DFT results

[LAK on r²SCAN geometries] InN (P63mc) with C on 2.78% of the In sites (8.9×10²⁰ cm⁻³), periodic array of neutral dopants, at the undoped r2SCAN lattice, site symmetry m, no spin-orbit coupling (remark: not checked against measurements): EF − EC (undoped host with the same number of electrons in jellium) = 1.523 eV
[r²SCAN ΔSCF on HSE06 geometries] (110)Si/SiO2 structure, O atom (bonded to 2 Si at 1.61 to 1.63 Å with an angle of 160°; 3.5 Å from the defect's centre; 2.8 Å into the amorphous SiO2 from the interface) at a Si dangling bond (backed by two O and one Si) with added SH (charge 0; 2.1 Å into the amorphous SiO2 from the interface) in a stack (remark: atoms' shifts narrowly missed their lab check; one small model of the interface): ΔBE(O 1s) vs. the interior mean of defect-free amorphous SiO2 = -0.04 eV
[r²SCAN] a-Ga2O3, Ga atom (bonded to 4 O; to 5 O without the defect; 2.29 Å from the defect) at an O vacancy holding one H (charge +1; as H on metal; the missing O was bonded to 3 Ga; nearest metals Ga at 1.7 Å, Ga at 1.9 Å, Ga at 2.3 Å, Ga at 3.0 Å and Ga at 3.7 Å) (remark: not checked against measurements; a learned potential made the glass; without the cell's charged background, about 0.2 eV higher per unit of positive charge; with the core hole its sign may differ): ΔEB(Ga 1s, initial state) with respect to the pristine-film Ga average = 0.45 eV, ΔEB(Ga 1s, initial state) with respect to the same site in the defect-free cell = 0.59 eV
[LAK on r²SCAN geometries] MgZnO2 (Pmc21) with W on 6.25% of the Zn sites (1.3×10²¹ cm⁻³), ordered alloy, periodic array of neutral dopants, at the undoped r2SCAN lattice, site symmetry 1, no spin-orbit coupling (remark: not checked against measurements; another form is close in energy, and other methods may prefer it): band center of the lowest minority-spin W d-derived CB state above the valence-band maximum = 4.53 eV, lower band edge of the lowest minority-channel W d resonance in the conduction band with respect to the VBM = 4.17 eV, minority-spin lowest W d band top in the conduction band, referenced to the valence band maximum = 4.80 eV, electron filling of the lowest spin-minority W d-derived level in the conduction band = 0.0 %, W contribution to the lowest W d level in the conduction band, minority-spin channel = 65 %
[r²SCAN] Pb-substituted GaN (P63mc, Ga-site dopant fraction 1.39%, dopant density 6.1×10²⁰ cm⁻³), neutral dopants on a regular lattice, r2SCAN cell of the dopant-free crystal (remark: not checked against measurements): average linear lattice strain if the cell were allowed to relax = 0.268 %, c-axis lattice strain upon cell relaxation = 0.304 %, relative linear expansion perpendicular to c expected on cell optimization = 0.250 %, Δa/a per unit doping concentration = 4.39 Å³, calculated change in Eg due only to the lattice strain from the dopants = -0.056 eV
[HSE06] MgO, sodium incorporated on the magnesium sublattice neighboring titanium incorporated on the magnesium sublattice, charge 0, spin 1/2, about Cs symmetry, nucleus: O with 4 Mg at 2.02 to 2.15 Å, 1 Ti at 2.05 Å and 1 Na at 2.23 Å, 2.05 Å from the atom with the most spin: ¹⁷O Fermi contact term = 1.41 MHz, ¹⁷O dipolar hyperfine coupling T (A∥ = a_iso + 2T) = -4.06 MHz, ¹⁷O NQCC = -1.20 MHz, quadrupolar asymmetry parameter ηQ = 0.77, atomic spin population (Voronoi partitioning) = 0.025 electrons, p-projected spin magnetization within the atom's PAW sphere = 0.008 electrons
[r²SCAN+rVV10] β-Si3N4(0001) with 6.0 NH2 and 6.0 NH per nm², band of the N-H stretch of NH bonded to Hf and Si (one mode per cell) at the reacting site after the step N-H* + N-Hf(NH2)3* → (N)2Hf(NH2)2* + NH3 (earlier: HfCl4 binds at N-H and loses Cl as HCl, then NH3 replaces the grafted group's Cl with NH2, releasing HCl (three times)), 1.5 nm² cell (remark: the product may have lower forms): average bond length for the stretching mode = 1.020 angstrom, bond-parallel Cartesian force constant k∥ between the two bonded atoms = 39.5 eV/Å²
[r²SCAN] c-In2O3, fluorine incorporated on the oxygen sublattice neighboring gallium incorporated on the indium sublattice, minimum-energy configuration at every charge state (remark: not checked against measurements): Ω_rel for q = +1 with EF at the valence-band maximum = -6.2 Å³, defect relaxation volume in charge state +1 at EF = E_CBM = -0.8 Å³, lower bound over defect orientations of the formation energy change per unit tensile biaxial strain in the (001) plane, charge +1, Fermi level at VBM = 55 meV/%, upper bound over defect orientations of the formation energy change per unit tensile biaxial strain in the (001) plane, charge +1, Fermi level at VBM = 73 meV/%, minimum ∂E_form/∂ε over orientations, uniaxial tension along [110] with lateral relaxation, charge state +1, Fermi level at Ev = 14 meV/%, upper limit over orientations of the formation energy vs. tensile strain slope, uniaxial stress along [110], charge +1, Fermi energy at the valence band edge = 32 meV/%
[PBEsol] NiSi2, open step along [11-2] on the (111) surface, fluorite structure, unreconstructed, terrace ending in a whole Si-Ni-Si layer, one layer high, from the vicinal (375) surface with terraces 9.5 Å wide, third lowest-energy edge termination in PBEsol at midway chemical potentials, whose least coordinated atom is Ni with 4 neighbours, with 1 fewer Si atom per period than the crystal and its terraces would have, for the Ni atom with 4 neighbours within 2.80 Å: outward displacement from the bulk position normal to the vicinal surface = -0.19 angstrom, average bond length change relative to bulk = -4.8 %, centroid of the occupied d-projected DOS with respect to EF = -2.29 eV
[RPBE on r²SCAN geometries] rearranged form of bare monoclinic HfO2(001), then modified (added HCl: 5.7 per nm²), recoil ejection of HfCl from the surface, kick along the outward surface normal applied to HfCl as a unit, 5 Hf-O and 1 Hf-Cl surface bonds, Hf 2.21 Å beneath the topmost atom, 1.06 nm² supercell, T = 0 K (remark: not checked against measurements): E_removal (neutral HfCl to infinite separation, unrelaxed) = 17.54 eV
[r²SCAN+rVV10//rev-vdW-DF2] surface reaction cyclo[CH(SiI2)CHCHCHCH](ads) → cyclo[CH(SiI)CHCHCHCH](ads) + I(ads) on CoSi2(110) with mixed Co/Si termination (remark: the same calculation in rev-vdW-DF2 missed its lab check; no saddle, as the path falls straight to the products): maximum energy along the proposed reaction path, relative to the adsorbed reactant = 0.01 eV
[r²SCAN] amorphous In-Ga-Zn oxide (In:Ga:Zn = 3:2:1), Zn atom (bonded to 5 O; to 4 O without the defect; 3.38 Å from the defect) at an O vacancy holding one H (charge -1; as H on metal; the missing O was bonded to 1 In, 2 Ga and 1 Zn; nearest metals Ga at 1.8 Å, Ga at 2.2 Å, In at 2.5 Å, Ga at 3.0 Å and Zn at 3.2 Å) (remark: not checked against measurements; a learned potential made the glass; it may ionize in a larger cell; metals trap two of the electrons, and in HSE06 such forms are almost never as stable as charge +1; includes a lasting rearrangement of the glass; without the cell's charged background, about 0.2 eV higher per unit of positive charge; with the core hole its sign may differ): ΔEB(Zn 1s, initial state) with respect to the pristine-film Zn average = -0.55 eV, ΔEB(Zn 1s, initial state) with respect to the same site in the defect-free cell = -0.76 eV